Computed values

scalar-relativistic r²SCAN run on Na + Sc system (two neutral atoms in free space), lowest electronic state found, positive if the Sc end is positive finished: dipole moment (1.5 Å apart) = -0.08 D, dipole moment (1.6 Å apart) = -0.32 D, dipole moment (1.8 Å apart) = -0.86 D, dipole moment (2 Å apart) = -1.34 D, dipole moment (2.2 Å apart) = -1.72 D, dipole moment (2.4 Å apart) = -2.03 D
ωB97M-V without VV10//ωB97X-D3(BJ) run on gaseous Ga(OAc), name: (acetato)gallium finished: dipole moment = 0.50 D